PBEsol ΔSCF on HSE06 geometries predicts that a Hf atom (bonded to 7 O at 1.94 to 2.76 Å; 0.8 Å into the amorphous HfO2 from the interface) in a stack of a-La2O3-coated a-HfO2 (remark: atoms' shifts narrowly missed their lab check; one small model of the interface; the frozen core made Hf's shifts 21% too large in test molecules) has a core-level shift (CLS) of Hf 4f from its mean binding energy at interior sites of the amorphous HfO2 of -0.30 eV, an initial-state ΔBE(Hf 4f) vs. mean line in the a-HfO2 interior of -0.28 eV and a final-state screening component of the Hf 4f XPS shift from the mean line in the bulk-like region of the amorphous HfO2 of -0.02 eV.
rev-vdW-DF2 gives W-doped Rh(110) (one substitutional W in the topmost layer) (remark: this method missed its lab check on pure metals) an E_f(W_Rh) with respect to solid W and Rh of -0.42 eV and an E_seg (vs. equivalent site 5.2 Å deep, negative when this site is preferred) of 0.68 eV.
scalar-relativistic PBE0 predicts that a pair of neutral He and Mn atoms in vacuum (lowest electronic state found, relative to the separate atoms) (remark: not checked against measurements) has a pair interaction energy at an interatomic distance of 0.05 Å of 10024.9 eV, a pair interaction energy at an interatomic distance of 0.07 Å of 6344.9 eV, a pair interaction energy at an interatomic distance of 0.1 Å of 3754.8 eV, a pair interaction energy at an interatomic distance of 0.125 Å of 2648.8 eV, a pair interaction energy at an interatomic distance of 0.15 Å of 1965.3 eV and a pair interaction energy at an interatomic distance of 0.2 Å of 1178.9 eV.
HSE06 predicts that Co_In in bixbyite diindium trioxide in Ia-3, cubic (charge 0, spin 2, on the In site with 6 O at a mean 2.18 Å, about S6 symmetry, nucleus: O with 4 In at 2.14 to 2.21 Å, 4.52 Å from the atom with the most spin, mean of 6 alike) has a ¹⁷O A-tensor eigenvalue of smallest magnitude of -0.02 MHz, an oxygen-17 hyperfine interaction tensor eigenvalue with the middle absolute value of -0.12 MHz, a ¹⁷O A-tensor eigenvalue of largest magnitude of -0.91 MHz and a core correction A1c to the ¹⁷O Fermi-contact hyperfine coupling of 0.17 MHz.
ωB97M-V//r²SCAN+rVV10 gives BCl3 adsorbed on hydroxylated wurtzite ZnO(0001), with 5.6 bridging OH per nm² (coverage 0.92 per nm², reacted: split into BCl (on O) and 2 × Cl (on Zn), 2 B-Cl bonds opened) (remark: not checked against measurements; the slab has an unscreened polarization field; other products may be lower) a reactive adsorption energy relative to the gas-phase molecule (negative = exothermic) of -5.27 eV.
HSE06 on r²SCAN geometries predicts that an O vacancy (charge +1) in amorphous Ga2O3 (remark: not checked against measurements; a learned potential made the glass; such forms are almost never the stable ones; some sites may ionize in a larger cell; some sites aren't minima in HSE06) has a σ of the entire EPR pattern (In, Ga and H hfs), avg. of 35 sites of 112.5 mT, an rms width of the whole ESR spectrum from In, Ga and H hyperfine splittings (smallest of 35 sites) of 54.8 mT, a σ of the entire EPR pattern (In, Ga and H hfs), max of 35 sites of 216.7 mT and a 1σ scatter over 35 sites in the square root of the second central moment of the full ESR spectrum from In, Ga and H hyperfine splittings of 39.4 mT.
LAK + Landauer transport predicts that substitutional Ru on the Al site at the 52.2° Σ75 (3 -4 0)/(2 -11 10) asymmetric grain boundary in CsCl-type RuAl (lowest arrangement found, 5.99 antisite atoms per nm²) (remark: the same calculation in r2SCAN missed its lab check on pure metals' clean boundaries; without spin, though a magnetic state lies lower) has a specific resistance of 1.80 fΩ m², an average probability that an electron coming from the (3 -4 0) grain is reflected of 70.9 %, an average probability that an electron coming from the (2 -11 10) grain is reflected of 71.0 % and a Landauer conductance per unit area of 0.3940 ×10¹⁵ S/m².
r²SCAN predicts that a Zn atom (bonded to 3 O; to 4 O without the defect; 2.48 Å from the defect) at an O vacancy (charge 0; the missing O was bonded to 1 Ga and 3 Zn; nearest metals Ga at 1.6 Å, Zn at 1.7 Å, Zn at 2.5 Å, Zn at 2.6 Å and Zn at 3.7 Å) in low-density amorphous structure of InGaZnO4 at 5.24 grams per cubic centimetre (remark: not checked against measurements; a learned potential made the glass; with the core hole its sign may differ) has an initial-state ΔBE(Zn 1s) vs. the Zn mean in the defect-free film of 0.58 eV and an initial-state chemical shift of the Zn 1s XPS binding energy from the same atom's defect-free value of 0.83 eV.
ωB97X-D3(BJ) gives gaseous Si(GeH3)Cl3⁻ (doublet, anion of: trichloro(germyl)silane) a Hirshfeld charge q(Si) of 0.07 e, a Hirshfeld charge on the germyl ligand of -0.19 e, a lowest Cl Hirshfeld atomic charge of -0.33 e, a maximum Hirshfeld atomic charge q_max(Cl) of -0.22 e, a Hirshfeld spin population ρ_spin(Si) of 0.54 and a Hirshfeld spin population on the germyl ligand of 0.06.
HSE06 predicts that an O vacancy in amorphous In-Ga-Zn oxide (In:Ga:Zn = 2:1:1) (mean over samples, Fermi level at the conduction band minimum, against ½O2) (remark: a learned potential made the glass; not checked against measurements) has a formation plus migration energy for long-range diffusion, from the lowest-energy site, charge state +2 of 3.10 eV.
ωB97X-D3(BJ) predicts that the transition state of the gas-phase ligand metathesis of Ga(CH3)3 with SiCl4 yielding Ga(CH3)2Cl and SiCl3CH3 (singlet path) has a length of the breaking Ga–C bond of 2.11 Å, a MBO(Ga–C) for the breaking bond of 0.59, a length of the breaking Si–Cl bond of 2.13 Å, a MBO(Si–Cl) for the breaking bond of 0.93, an incipient Ga–Cl bond distance of 2.43 Å and a Mayer bond order of the developing gallium–chlorine bond of 0.37.
CCSD(T)//ωB97X-D3(BJ) gives the gas-phase dissociative ionization e⁻ + SnCl → Sn⁺ + Cl + 2 e⁻ (remark: not checked against measurements) a thermodynamic threshold energy at 0 K of 10.94 eV.
detailed balance with unit sticking on r²SCAN+rVV10//rev-vdW-DF2 gives TiCl4 on the Si-terminated C49-TiSi2(021) surface (a < c < b) (remark: the same calculation in rev-vdW-DF2 missed its lab check on binding energies) a log10 of the desorption rate constant in s⁻¹ at 200 °C of 11.5, a log10 of the desorption rate constant in s⁻¹ at 300 °C of 12.1 and a log10 of the desorption rate constant in s⁻¹ at 400 °C of 12.5.
HSE06 predicts that a silicon dangling bond backed by two Si and one O near the interface of SiO2 on Si0.75Ge0.25(001) biaxially strained to Si (0.7 Å into the Si0.75Ge0.25 from interface 2, total charge -1, reaction: Si-H → H in one of that atom's back bonds) (remark: one path at one site in one model; a carrier stays in the bands, so the reacting atoms have another charge; this method missed its lab check) has an activation energy of the forward reaction of 1.94 eV, a reverse barrier of 0.06 eV and an energy difference between final and initial states, E_f − Ei of 1.88 eV.
LAK with a full core hole on r²SCAN geometries gives an O atom (neighbours Zn at 1.91 Å (which has 4 O), Zn at 1.93 Å (4 O), Zn at 2.00 Å (4 O), In at 2.11 Å (6 O)) in amorphous In-Zn oxide (In:Zn = 1:3) (defect-free, quenched sample 3, 1 eV broadening, energy scale calibrated to ZnO's measured peak) (remark: not checked against measurements; a learned potential made the glass) a X-ray absorption cross-section σ at O K-edge peak 1 of 2 of 0.81 Mb and a σ_abs at O K-edge peak 2 of 2 of 1.27 Mb.
r²SCAN gives an O atom (bonded to 2 In and 2 Zn; 3.36 Å from the defect) at an O vacancy holding two H (charge +2; as one H on metal and a hydroxyl; the missing O was bonded to 2 In and 2 Zn; nearest metals Zn at 2.0 Å, In at 2.1 Å, In at 2.6 Å, Zn at 3.0 Å and Zn at 3.0 Å) in amorphous oxide of In and Zn in the atomic ratio 1:2 (remark: such values missed their lab check; a learned potential made the glass) a ¹⁷O NMR quadrupolar coupling parameter C_Q of 2.44 MHz and an electric-field-gradient (EFG) asymmetry η of 0.85.
LDA predicts that the P21/c monoclinic phase of Hf0.5Zr0.5O2 with Ca dopants at 3.12% of cation sites and charge-neutralizing O vacancies at 1.56% of sites (clamped to the polar phase's (001) plane at -3% biaxial strain, in its own lowest orientation, one quasi-random Zr16Hf15CaO63 cell) (remark: not checked against measurements) has a theoretical band gap (counting any defect levels) of 3.65 eV.
transition-state theory on HSE06-D3(BJ)//r²SCAN+rVV10 with a CCSD(T) cluster correction gives the etch step (*O)2SiF2 + H(g) → (*O)SiHF2 + *O• (H• breaking the Si-O back bond, from the Si side; once the site has reacted with 1 HF) on α-cristobalite SiO2(101) with 4.9 Q3 silanols per nm² (1.63 nm² cell) (remark: this method missed its lab check on barriers; semilocal DFT tends to lower or remove radicals' barriers) a log10 of the reaction rate per free site (s⁻¹) from the gas at 1 Torr and 25 °C of -45.5, a log10 of the reaction rate per free site (s⁻¹) from the gas at 1 Torr and 250 °C of -23.7 and a log10 of the reaction rate per free site (s⁻¹) from the gas at 1 Torr and 600 °C of -12.2.
r²SCAN predicts that an O atom (bonded to 2 Ga and 1 Zn; 2.77 Å from the defect) at interstitial H (charge -1; as H on metal; nearest metals Zn at 1.7 Å, In at 1.9 Å, Zn at 2.7 Å, Ga at 2.9 Å and Zn at 3.4 Å) in amorphous oxide with a metal composition of In:Ga:Zn = 1:1:2 (remark: such values missed their lab check; a learned potential made the glass; usually not the lowest form at this charge; includes a lasting rearrangement of the glass) has a ¹⁷O NMR quadrupolar coupling parameter C_Q of 5.78 MHz and an electric-field-gradient (EFG) asymmetry η of 0.51.
B2GP-PLYP-D3(BJ)//ωB97X-D3(BJ) gives the gas-phase dissociation InCl3(py) → InCl3 + pyridine (py: pyridine) (remark: not checked against measurements) a bond dissociation energy D_0 of 1.51 eV.
r²SCAN+rVV10 predicts that an (010)-oriented 180° domain boundary in polar orthorhombic HfO2, space group Pca2_1 (with the tetragonal pattern reversed and the polar layers shifted by half a cell, strained across the polar axis by 0% along a and +3% along b) (remark: not checked against measurements) has a change of P across the DW, with O remaining inside its cation tetrahedron of 99.9 μC/cm2 and a dilatation normal to the domain wall of 7 pm.
PBE0-D4//rev-vdW-DF2 gives the sublimation 1/2 In2(C8H18As)2(Et)4(s) → InAsC12H28(g) (C8H18As has SMILES CC(C)(C)[As-]C(C)(C)C) (molecular crystal, space group P2/c, 2 formula units per primitive cell) (remark: the same calculation in rev-vdW-DF2 missed its lab check on differences between like compounds) a static sublimation energy without vibrational contributions of 164.8 kJ mol⁻¹ and a ΔH_sub(298 K) estimated as ΔE_static − 2RT of 159.9 kJ mol⁻¹.
r²SCAN+rVV10 predicts that the reaction Si-CH3 + HCl → Si-Cl + CH4 of one molecule with one Si-CH3 bond in organosilicate glass (SiCOH) with one methyl group to three Si (modelled as Si30C10O55H30) (at one 1.83 Å bond picked as typical, with the attacked Si bonded to 3 O and 1 C, and the leaving C to 3 H and 1 Si at angles of 109°, 111° and 112° to the bond, with the molecule beside it, before it reacts) (remark: the glass is a bond-switching model) has a distance between the attacked Si and the leaving C of 1.83 Å, an interatomic distance from the attacked Si center to the Cl of the reacting molecule of 3.82 Å, an interatomic distance between the reacting molecule's Cl and the migrating H of 1.31 Å and a separation between the departing carbon and the hydrogen being transferred of 4.53 Å.
DD-PBE0 on HSE06 geometries gives a C_Si-C_N pair in β-trisilicon tetranitride (charge +2, spin 1/2, on the N site with 3 Si at a mean 1.73 Å, about Cs symmetry, nucleus: Si with 3 N at 1.73 to 1.77 Å and 1 C at 1.95 Å, 1.95 Å from the atom with the most spin) (remark: the isotropic part lacks core polarization) a ²⁹Si isotropic hyperfine coupling constant of 48.1 MHz and a ²⁹Si dipolar hyperfine coupling T (A∥ = a_iso + 2T) of 2.42 MHz.
transition-state theory on rev-vdW-DF2//r²SCAN+rVV10 predicts that the reaction [C5H7O2]* + HfCl4 → Cl* + [C5H7O2]HfCl3* at a full inhibitor layer of acetylacetone (enol) (bound by Hacac + OH* → C5H7O2* + H2O; 3.1 per nm²), less one molecule per cell, on amorphous Ta2O5 surface with an OH density of 4.7 nm⁻² (1.27 nm² cell, gas at 10 Pa) (remark: not checked against measurements; a higher saddle may lie on the way; from a constrained structure, not a true saddle; one patch of a glass that a learned potential made; the slab has a lower form; with estimated vibrations) has a log10[k(250 °C)/s⁻¹] for the adsorbed precursor state reacting of -2.9.
optB88-vdW//rev-vdW-DF2 gives the decomposition of surface-bound CH2CNCH2 to surface-bound CH2CN and CH2 on silicon-terminated NiSi2(111) (remark: not checked against measurements) a ΔEr (each adsorbed species calculated separately) of -0.02 eV.
r²SCAN+rVV10 gives Ag_3 on single-layer MoS2 (lowest form found, unreacted with the surface) (remark: this method missed its lab check; the program warned about an electronic state) an energy gain per atom on clustering of isolated adatoms (positive if clustering is favourable) of 0.72 eV, an E_(N−1) + E1 − EN (adsorbed clusters and isolated adatom) of 1.14 eV, an E/atom above the bulk metal of 1.59 eV and a cohesive energy per atom of the adsorbed cluster, including its bonding to the surface, vs. free atoms (positive = bound) of 1.59 eV.
r²SCAN+rVV10 predicts that the reaction Al* + 3 F* + HNMe2(g) → AlF2(NMe2)(g) + HF(g) at the added Al atom (originally bonded to 5 F) on α-AlF3(01-12) carrying one AlF3 adspecies (1.92 nm² cell) (remark: this method missed its lab check on which materials etch) has a ΔE_overall per atom removed of 4.40 eV.
transition-state theory on HSE06-D3(BJ)//r²SCAN+rVV10 predicts that Mo(CO)6 adsorbed on a full inhibitor layer of acetylacetone (enol) (bound by Hacac + OH* → C5H7O2* + H2O; 3.6 per nm²), less one molecule per cell, on amorphous Al2O3 with 7.2 OH per nm² (1.11 nm² cell, gas at 10 Pa) (remark: not checked against measurements; one patch of a glass that a learned potential made; the slab has a lower form; with estimated vibrations) has a log10 of the equilibrium fractional coverage of the molecular (non-dissociated) precursor state at 250 °C, ignoring its reactions of -8.2.
HISS predicts that interstitial hydrogen in amorphous gallium zinc oxide (Ga:Zn = 2:1) (mean over samples) (remark: a learned potential made the glass; not checked against measurements) has a charge transition level ε(+1/-1) below the CBM using the lowest-energy site of each charge state (-1 state restricted to the hydride) of 0.14 eV and a CTL (+1/-1) depth from the CBM, most stable site at each charge of 0.21 eV.
HSE06 on r²SCAN geometries predicts that an O atom (bonded to 3 In; 2.62 Å from the defect) at interstitial H (charge -1; as H on metal; nearest metals In at 1.7 Å, In at 2.1 Å, In at 3.1 Å, In at 3.5 Å and Ga at 4.0 Å) in amorphous oxide with a metal composition of In:Ga:Zn = 3:1:1 (remark: such values missed their lab check; a learned potential made the glass; usually not the lowest form at this charge; includes a lasting rearrangement of the glass) has a ¹⁷O NMR quadrupolar coupling parameter C_Q of 6.11 MHz.
rev-vdW-DF2 gives 1,3-CHD_ads → cyclo[CH2CHCHCHCHCH]_ads + H_ads on the (0001) facet of Ru (chd: 1,3-cyclohexadiene) a dTS(C-H), breaking bond of 1.39 Å, an abs(ν_imag) at the TS, rigid slab of 575 cm⁻¹, a Bader charge on the adsorbate in the transition state (net) of -0.35 e and a ZPE correction to the forward barrier of -0.12 eV.